First-principles data

Within r2SCAN+rVV10, Rh(111) (Fm-3m)/W₅Si₃(101) (I4/mcm) is found to have a work of separation (WoS) of 5.41 J/m2, a minimum interfacial distance of 2.35 Å and a contact potential difference of 0.39 eV.
Ag₃PO₄(110) (P-43n)/LiZnN(110) (F-43m) was studied in r2SCAN+rVV10, where its work of separation (WoS) equals 1.97 J/m2, its minimum interfacial distance equals 1.88 Å and its potential step due to the interface dipole equals 0.83 eV.
Within r2SCAN+rVV10, litharge-structured SnO(001) with a Bi(0001) overlayer (remark: this method failed a lab check: a work of adhesion's change between two substrates) is found to have an interfacial cleavage energy of 0.35 J/m2, an interfacial work of adhesion (bounded above by 2γ of the metal) of 0.35 J/m2 and a Young contact angle θY of 84 degrees.
Within DFT-HSE06, substitutional Sb on Ge or Si sites at the Si₀.₅Ge₀.₅/Si(001) interface (1.69×10¹⁴ per cm²) (remark: the alloy is an ordered stand-in) is found to have a dopant segregation energy (interface minus Si bulk) of 0.00 eV, a dopant energy at the interface relative to that in bulk Si₀.₅Ge₀.₅ of -0.05 eV and a transfer energy from bulk Si to bulk Si₀.₅Ge₀.₅ of 0.05 eV.
Ru(0001) on SiO2(100) (rutile structure) was studied in r2SCAN+rVV10 (remark: this method failed a lab check: a work of adhesion's change between two substrates), where its interfacial cleavage energy equals 0.43 J/m2, its interfacial work of adhesion (bounded above by 2γ of the metal) equals 0.43 J/m2 and its Young contact angle θY equals 150 degrees.
P63/mmc Er(0001) on P6422 TaSi2(0001) was studied in r2SCAN+rVV10, where its work of separation (WoS) equals 3.55 J/m2, its minimum interfacial distance equals 2.65 Å and its contact potential difference equals -0.90 eV.
Al₂O₃(0001) (R-3c)/BaMg₂Bi₂(0001) (P-3m1) was studied in r2SCAN+rVV10, where its work of separation (WoS) equals 1.94 J/m2, its minimum interfacial distance equals 2.25 Å and its potential step due to the interface dipole equals -0.60 eV.
I-42d MgGeP2(001) on P-4m2 AlInAs2(001) [zincblende (100)] was studied in r2SCAN+rVV10 (remark: not checked against measurements), where its hole barrier from the film into the substrate equals -0.46 eV and its electron barrier from the substrate into the film equals 0.10 eV.
Pa-3 SrN2O6(100) on Cmcm InPO4(011) was studied in r2SCAN+rVV10 with HSE06 band edges, where its hole barrier from the film into the substrate equals -0.75 eV and its electron barrier from the substrate into the film equals 0.50 eV.
Within r2SCAN+rVV10 with HSE06 band edges, Si₃N₄(10−10) (β-silicon nitride type) with a Co(0001) overlayer is found to have an n-type Schottky barrier of 3.55 eV.
the Rh₂Si/AlAs(110) interface was studied in DFT-r2SCAN, where its interface energy equals 0.62 J/m2.
CdSnAs₂(100) (I-42d)/AgGaSe₂(101) (I-42d) was studied in r2SCAN+rVV10, where its work of separation (WoS) equals 0.62 J/m2, its minimum interfacial distance equals 2.40 Å and its potential step due to the interface dipole equals -0.81 eV.
Within r2SCAN+rVV10 with HSE06 band edges, F-43m NbRuSb(100) on I-4 ZnIn2Te4(100) is found to have a hole barrier from the film into the substrate of 0.04 eV and an electron barrier from the substrate into the film of -0.42 eV.
Within r2SCAN with hybrid band edges, a-ZrO₂/4H-SiC (remark: a learned potential made the glass) is found to have a hole barrier from the semiconductor into the insulator of 2.044 eV.
Within r2SCAN+rVV10, the CuAlSe₂(101) (I-42d)/AgGaS₂(101) (I-42d) interface (remark: not checked against measurements) is found to have a hole barrier from the film into the substrate of 0.79 eV and an electron barrier from the substrate into the film of 0.73 eV.
the Pb₂O₃(100) (P2₁/c)/PbTe(110) (Fm-3m) interface was studied in r2SCAN+rVV10 with HSE06 band edges, where its hole barrier from the film into the substrate equals -1.95 eV.
Sn(100) on VN(001) (rock salt structure) was studied in r2SCAN+rVV10, where its interfacial cleavage energy equals 1.14 J/m2, its interfacial work of adhesion (bounded above by 2γ of the metal) equals 1.14 J/m2, its Young contact angle θY equals 22 degrees and its interfacial distance equals 2.75 Å.
the Lu/AlN(0001) interface was studied in r2SCAN with HSE06 band edges (remark: this method failed its lab check), where its n-type Schottky barrier equals 2.62 eV and its p-type Schottky barrier equals 2.99 eV.
P4/nmm Ta2Se(001) on Cmc21 SrBi2Ta2O9(100) was studied in r2SCAN+rVV10, where its minimum interfacial distance equals 2.90 Å and its potential step due to the interface dipole equals -1.05 eV.
Fm-3m ZrN(100) on P21 HfZrO4(001) [ferroelectric hafnia (100)] was studied in r2SCAN+rVV10 (remark: this method failed a lab check: work of separation), where its work of separation (WoS) equals 2.08 J/m2.
Within r2SCAN+rVV10, BAs(110) (F-43m)/SrZrN₂(10-14) (R-3m) is found to have a work of separation (WoS) of 0.58 J/m2, a minimum interfacial distance of 3.06 Å and a potential step due to the interface dipole of 1.41 eV.
Within r2SCAN+rVV10, LaMg₂(100) (Fd-3m)/Cu₂ZnSiTe₄(001) (I-42m) is found to have a minimum interfacial distance of 2.73 Å and a potential step due to the interface dipole of -1.12 eV.
Within DFT-r2SCAN, the Ta–a-SiO₂ interface (remark: a learned potential made the glass) is found to have an effective workfunction Φ_eff of 4.028 eV and a work function Φ of the detached electrode of 3.785 eV.
Within r2SCAN+rVV10, MoTe₂(001) (P2₁/m)/Y₆WO₁₂(11-20) (R-3) (remark: this method failed a lab check: work of separation) is found to have a work of separation (WoS) of 0.51 J/m2.
Within r2SCAN+rVV10 with HSE06 band edges, ZrSiS(001) (P4/nmm)/Sr₃Ti₂O₇(001) (I4/mmm) (remark: this method failed a lab check: a barrier's change between two metals on one substrate) is found to have an n-type Schottky barrier of 2.74 eV and a p-type Schottky barrier of 0.72 eV.
Within r2SCAN+rVV10, MoTe₂(0001) (P6₃/mmc)/LiO(0001) (P6₃/mmc) is found to have a work of separation (WoS) of 0.36 J/m2, a minimum interfacial distance of 2.81 Å and a potential step due to the interface dipole of 1.11 eV.
InGaAs₂(100) (P-4m2) [zincblende (110)]/CuAlTe₂(110) (I-42d) was studied in r2SCAN+rVV10, where its interfacial separation energy per unit area equals 1.25 J/m2, its minimum distance across the interface equals 2.34 Å and its interface dipole barrier equals 0.04 eV.
amorphous Ta0.7Al0.3O2.2 on 4H-SiC was studied in r2SCAN with hybrid band edges (remark: a learned potential made the glass), where its hole barrier from the semiconductor into the insulator equals 2.635 eV.
Within r2SCAN+rVV10, K2NiF4-structured Sr₂TiO₄(001) with an Ir(111) overlayer (remark: the interface didn't stay intact) is found to have an interfacial distance of 2.33 Å.
Fm-3m ThN(100) on Fd-3m MgAl2O4(100) was studied in r2SCAN+rVV10 with HSE06 band edges (remark: this method failed a lab check: a barrier's change between two metals on one substrate), where its n-type Schottky barrier equals 1.23 eV and its p-type Schottky barrier equals 6.04 eV.
Within r2SCAN+rVV10, Cr(110) on BaO-ended BaTiO3(001) (cubic perovskite structure) (remark: the interface didn't stay intact; this method failed a lab check: a work of adhesion's change between two substrates) is found to have an interfacial cleavage energy of 0.98 J/m2, an interfacial work of adhesion (bounded above by 2γ of the metal) of 0.98 J/m2 and a Young contact angle θY of 134 degrees.
Within r2SCAN+rVV10, BN(0001) (P6₃/mmc)/TiC(100) (Fm-3m) (remark: an idealized interface; this method failed its lab check) is found to have an ion-clamped inverse interfacial capacitance Ci⁻¹ of 4.2 m²/F and an EOT adder in the frozen-ion approximation of 1.4 Å.